Calculated properties

| crystal | symmetry | system | method | remark | result |
|---|---|---|---|---|---|
| Au1 In4 Pd5 | P4/mmm | neutral Au vacancy (V_Au), supercell of 40 atoms | r²SCAN | - | average outward displacement of the defect's nearest neighbors -0.043 Å; max. displacement of host atoms 0.075 Å |
| Mo2 N3 | Cm | neutral Mo vacancy (V_Mo) (site 1 of 3), supercell of 30 atoms | r²SCAN | - | average outward displacement of the defect's nearest neighbors 0.051 Å; max. displacement of host atoms 0.533 Å |
| S2 Se2 Sn1 Ti1 | P-3m1 | neutral S antisite on the Sn site (S_Sn), supercell of 54 atoms | r2SCAN+D3(BJ) | - | average outward displacement of the defect's nearest neighbors -0.107 Å; max. displacement of host atoms 0.114 Å |
| Mg2 Rh1 | Cmcm | neutral Mg vacancy (V_Mg) (12-fold site), supercell of 36 atoms | r²SCAN | - | average outward displacement of the defect's nearest neighbors -0.096 Å; max. displacement of host atoms 0.352 Å |
| Ba1 Cr2 O8 Tl2 | R-3m | neutral Cr vacancy (V_Cr), supercell of 26 atoms | r²SCAN | - | average outward displacement of the defect's nearest neighbors -0.564 Å; max. displacement of host atoms 1.491 Å |
| MgPt3 | Pm-3m | neutral Mg vacancy, 32-atom cell | r²SCAN | - | average outward displacement of the defect's nearest neighbors -0.043 Å; max. displacement of host atoms 0.043 Å |
| Al1 Ga1 N4 Sc2 | Pm | neutral Al antisite on the Sc site (Al_Sc) (site 1 of 2), supercell of 32 atoms | r²SCAN | - | average outward displacement of the defect's nearest neighbors -0.152 Å; max. displacement of host atoms 0.188 Å |
| Mo1 Se4 Sn1 | Cm | neutral Mo vacancy (V_Mo), supercell of 36 atoms | r2SCAN+rVV10 | - | average outward displacement of the defect's nearest neighbors -0.023 Å; max. displacement of host atoms 1.528 Å |
| As1 P1 Rh1 | P1 | neutral P vacancy (V_P) (site 2 of 2), supercell of 36 atoms | r²SCAN | - | average outward displacement of the defect's nearest neighbors -0.020 Å; max. displacement of host atoms 0.242 Å |
| Bi3 Y4 | I-43d | neutral Y antisite on the Bi site (Y_Bi), supercell of 28 atoms | r²SCAN | - | average outward displacement of the defect's nearest neighbors 0.068 Å; max. displacement of host atoms 0.097 Å |
| TiGaAl | I41/amd | neutral Ti-on-Al antisite, 24-atom cell | r²SCAN | - | average outward displacement of the defect's nearest neighbors -0.002 Å; max. displacement of host atoms 0.041 Å |
| Ba3 K1 Nb4 O12 | P4/mmm | neutral Ba vacancy (V_Ba) (site 3 of 3), supercell of 40 atoms | r²SCAN | - | average outward displacement of the defect's nearest neighbors 0.042 Å; max. displacement of host atoms 0.044 Å |
| Cu4 In2 Mg1 Ti1 | P4/mmm | neutral Cu vacancy (V_Cu), supercell of 32 atoms | r²SCAN | doubtful: the result may have an error that comes from the set-up or the analysis | average outward displacement of the defect's nearest neighbors -0.027 Å |
| Hg1 S2 Te1 Zn2 | P3m1 | neutral Hg vacancy (V_Hg), supercell of 24 atoms | r²SCAN | - | average outward displacement of the defect's nearest neighbors -0.182 Å; max. displacement of host atoms 0.233 Å |
| Al3 Co2 Cu4 Pt1 | P3m1 | neutral Cu antisite on the Co site (Cu_Co) (11-fold site), supercell of 30 atoms | r²SCAN | - | average outward displacement of the defect's nearest neighbors 0.008 Å; max. displacement of host atoms 0.068 Å |
| F6 Na1 Rb2 Tl1 | Fm-3m | neutral Tl vacancy (V_Tl), supercell of 40 atoms | r²SCAN | doubtful: the cell's symmetry or starting geometry may have kept it from a lower structure | average outward displacement of the defect's nearest neighbors -0.025 Å; max. displacement of host atoms 0.146 Å |